Computed values

compound	symmetry	system	theory	result
Zr2Hf2CN3	No. 65	-	r2SCAN	density of states within about 0.4 eV of the Fermi energy 0.266 states/eV per atom; mixing enthalpy with respect to Cmmm Hf4CN3 and Cmmm Zr4CN3 -5.414 meV atom⁻¹
B11 AgTi	-	indium dopant on a silver site, x_In = 25%	PBE	density of states within about 0.4 eV of the Fermi energy 0.695 states/eV per atom
Nb5TaN6	No. 187	-	PBEsol	density of states within about 0.4 eV of the Fermi energy 0.144 states/eV per atom
TiTaB4	No. 191	-	r2SCAN	density of states within about 0.4 eV of the Fermi energy 0.233 states/eV per atom
La (lanthanum)	No. 139	zirconium at a substitutional site, substitution level 1/36	r2SCAN	density of states within about 0.4 eV of the Fermi energy 1.563 states/eV per atom
WVS2Se2	P3m1	-	r2SCAN	density of states within about 0.4 eV of the Fermi energy 0.186 states/eV per atom; spin polarization around the Fermi energy -44.10 %; largest on-site spin moment 0.992 μ_B
SnHfS4	No. 12	-	PBE	density of states within about 0.4 eV of the Fermi energy 0.109 states/eV per atom
cubic tantalum monocarbide	-	chlorine dopant on a carbon site, substitution level 1/16	LDA	density of states within about 0.4 eV of the Fermi energy 0.305 states/eV per atom